First-principles data

amorphous SiO2 with 4.1 OH per nm², reaction OH* + EtOH → OEt* + H2O (EtOH = ethanol), 1.45 nm² cell, gas at 10 Pa by transition-state theory on optB88-vdW//r²SCAN+rVV10 (remark: r2SCAN+rVV10 missed its lab check on sticking probabilities; a higher saddle may lie on the way; one patch of a glass that a learned potential made; the saddle covers only part of the step; the slab has a lower form) → kB T² d ln k/dT for the reaction from the adsorbed state at 250 °C 1.27 eV, log10 of the surface reaction rate constant relative to the adsorbed state, k in s⁻¹, T = 250 °C -0.8, log10 kr (reverse reaction, kr in s⁻¹) at 250 °C 5.4, log10 of the reaction probability per surface collision at 250 °C -8.1